Within r²SCAN+rVV10, Na2InAlTe4 (space group I-42m, #121) is found to have an atomic volume of 29.8 Å³ per atom. Within HSE06+D3, ordered HfSe0.5S2.5 (space group Pm, #6) is found to have an enthalpy of formation of -1.38 eV per atom. ZrRh2P2 (space group P-3m1) was studied in PBEsol, where its full-QHA αV/3 at 300 K (PBEsol) equals 8.2 ppm/°C, its proportion of the expansion from γ > 0 modes offset by γ < 0 modes at 300 K in PBEsol equals 0.0 % and its magnitude of the average linear CTE at 300 K from PBEsol equals 7.8 ppm/°C. Within r²SCAN+rVV10, GeSiCl (space group P-3m1) is found to have an average electron effective mass of 0.33 mₑ. Experiment gives Cu2ZnSiS4 (Pmn21) a smallest direct gap of 3.39 eV (wurtz-stannite, single crystal, E perpendicular to c, extrapolated to 0 K, piezoreflectance). Cu2ZnSiS4 (space group Pmn21, #31) was studied in HSE06, where its computed Eg^dir equals 2.67 eV. Experiment gives GaN (F-43m) a density of 6.095 g/cm³ (zincblende). zinc-blende GaN (space group F-43m) was studied in r2SCAN, where its mass density equals 6.10 g/cc and its energy relative to competing phases equals 7 meV per atom. Within HSE06, Ti2PoO6 (space group P-31m, #162) is found to have an atomic volume of 11.8 Å³ per atom. elpasolite K2NaScF6 was studied in HSE06+D3, where its computed Eg^dir equals 9.27 eV, its mass density equals 2.92 g/cc and its energy relative to competing phases equals 6 meV per atom.